First-principles data

PCl3 (P-1) by rVV10 -> bulk elastic modulus 8 GPa
In₂Y₂Se (R-3m) by DFT (PBEsol) -> bulk elastic modulus 68 GPa
TaHf₃C₄ (Cmmm) by HSE06 hybrid DFT -> bulk elastic modulus 274 GPa
LiMgTeI (P3m1) by DFT (PBEsol) -> bulk elastic modulus 25 GPa
MgAlSiN3 (P21) by HSEsol -> bulk elastic modulus 201 GPa
CuPtY₂ (P4/mmm) by PET-MAD-S 1.6 (machine-learned potential) -> bulk elastic modulus 86 GPa
CuCoSr₂ (R3m) by DFT (PBEsol) -> bulk elastic modulus 27 GPa
TlGaAlP3 (P3m1) by DFT (PBEsol) -> bulk elastic modulus 74 GPa